compound, symmetry, functional, result
C₆Cs₂N₆RuZn, "Fm3̄m, no. 225", r²SCAN+rVV10, calculated density 3.32 g/cm3; E_hull (compound itself excluded from the hull) -21 meV/atom; atomization energy per atom 5.57 eV per atom
CuMo₃S₃, "P6₃/mmc, no. 194", r²SCAN, calculated density 5.08 g/cm3; E_hull (compound itself excluded from the hull) 94 meV/atom; atomization energy per atom 4.77 eV per atom
Cl₅Ti₂, "Cm, no. 8", r²SCAN+U+rVV10, calculated density 2.76 g/cm3
BiLaY, "I4/mmm, no. 139", r²SCAN, calculated density 7.33 g/cm3; E_hull (compound itself excluded from the hull) 21 meV/atom; atomization energy per atom 4.30 eV per atom; DOS at the Fermi level 0.63 per eV per atom